DFT results

Calculations on the (010) Bi2F8Zn surface (C2/m, No. 12) (thickness t = 7.3 Å) with r²SCAN+D3(BJ) yield an electron affinity of 3.04 eV.
Calculations on the (010) MgPPd3 surface (P2_1/m, No. 11) (thickness t = 5.9 Å) with PBEsol yield a work function of 4.32 eV.